Calculated properties

A carbon-on-oxygen substitution in α-gallium oxide (relaxed off-site C, interstitial–vacancy-like configuration, defect charge +4) was studied in DFT (r2SCAN), where its distance from C to O (the 2 nearest O among the neighbors of C and of its starting site) equals 1.32 Å, its stretching force constant between C and O (the 2 nearest O among the neighbors of C and of its starting site) equals 28.2 eV/Å², its distance from C to Ga (the 2 nearest Ga among the neighbors of C and of its starting site) equals 2.79 Å, its stretching force constant between C and Ga (the 2 nearest Ga among the neighbors of C and of its starting site) equals 0.1 eV/Å², its distance from C to Ga (the 3rd to 4th nearest Ga among the neighbors of C and of its starting site) equals 3.05 Å and its stretching force constant between C and Ga (the 3rd to 4th nearest Ga among the neighbors of C and of its starting site) equals 0.4 eV/Å².

Interstitial C in α-Al2O3 [R-3c] (charge +4) was studied in DFT (PBEsol), where its distance from C to O (the 3 nearest O) equals 1.30 Å and its stretching force constant between C and O (the 3 nearest O) equals 34.0 eV/Å².

Within DFT (r2SCAN), a carbon-on-tin substitution in rutile tin dioxide [P4_2/mnm, #136] (neutral charge state, relaxed off-site C, interstitial-vacancy-like configuration) is found to have a distance from C to O (the 6th nearest O among the neighbors of C and of its starting site) of 3.03 Å and a stretching force constant between C and O (the 6th nearest O among the neighbors of C and of its starting site) of -0.5 eV/Å².

A carbon-on-magnesium substitution in B1 magnesium oxide (charge state -2, 2 unpaired electrons, off-site C resembling a vacancy-interstitial pair) was studied in hybrid DFT (HSE06), where its distance from C to O (the nearest O among the neighbors of C and of its starting site) equals 1.34 Å, its stretching force constant between C and O (the nearest O among the neighbors of C and of its starting site) equals 40.0 eV/Å², its distance from C to Mg (the 2 nearest Mg among the neighbors of C and of its starting site) equals 2.07 Å, its stretching force constant between C and Mg (the 2 nearest Mg among the neighbors of C and of its starting site) equals 7.8 eV/Å², its distance from C to O (the 2nd to 3rd nearest O among the neighbors of C and of its starting site) equals 2.61 Å and its stretching force constant between C and O (the 2nd to 3rd nearest O among the neighbors of C and of its starting site) equals 2.1 eV/Å².

Within hybrid DFT (HSE06), a carbon-on-beryllium substitution in wurtzite beryllium oxide [P6_3mc, #186] (net charge +2 e) is found to have a distance from C to O (the 4 nearest O) of 1.42 Å and a stretching force constant between C and O (the 4 nearest O) of 10.9 eV/Å².

Within hybrid DFT (HSE06), a carbon-on-hafnium substitution in monoclinic hafnium oxide [P2_1/c, #14] (relaxed off-site C, interstitial–vacancy-like configuration, defect charge -4) is found to have a distance from C to O (the 5th nearest O among the neighbors of C and of its starting site) of 3.49 Å, a stretching force constant between C and O (the 5th nearest O among the neighbors of C and of its starting site) of -0.5 eV/Å², a distance from C to O (the 6th nearest O among the neighbors of C and of its starting site) of 4.17 Å, a stretching force constant between C and O (the 6th nearest O among the neighbors of C and of its starting site) of 0.0 eV/Å², a distance from C to O (the 7th nearest O among the neighbors of C and of its starting site) of 4.48 Å and a stretching force constant between C and O (the 7th nearest O among the neighbors of C and of its starting site) of -0.1 eV/Å².